First-principles data

r2SCAN run on orthorhombic Mg2AsN3 (Cmc21, No. 36) finished: magnetic moment = 0.0 Bohr magnetons per atom
PBE run on Mg2Pd (Fm-3m) finished: magnetic moment = 0.0 Bohr magnetons per atom
r2SCAN+rVV10 run on tetragonal BaMg2As2 (I4/mmm, No. 139) finished: magnetic moment = 0.0 Bohr magnetons per atom
r2SCAN run on monoclinic KCuFeF6 (P21/c, No. 14) finished: magnetic moment = 0.0 Bohr magnetons per atom
r2SCAN run on tetragonal CsTl2AlF6 (I4/mmm, No. 139) finished: magnetic moment = 0.0 Bohr magnetons per atom
HSE06 run on orthorhombic CoMnF4 (Cmmm, No. 65) finished: magnetic moment = 0.0 Bohr magnetons per atom
r2SCAN+U run on rhombohedral Li4Mn3F12 (R-3, No. 148) finished: magnetic moment = 0.0 Bohr magnetons per atom
PBE run on Lu2RuC2 (Pnma) finished: magnetic moment = 0.0 Bohr magnetons per atom
r2SCAN run on tetragonal K3Os4O12 (P4/mmm, No. 123) finished: magnetic moment = 0.0 Bohr magnetons per atom
r2SCAN run on orthorhombic AgSH (Aem2, No. 39) finished: magnetic moment = 0.0 Bohr magnetons per atom
r2SCAN+U run on trigonal Ni2TeO6 (P312, No. 149) finished: magnetic moment = 0.0 Bohr magnetons per atom
r2SCAN run on orthorhombic Mg2FeCoSi2 (Pmc21, No. 26) (remark: the magnetic order is undecided) finished: magnetic moment = 0.3 Bohr magnetons per atom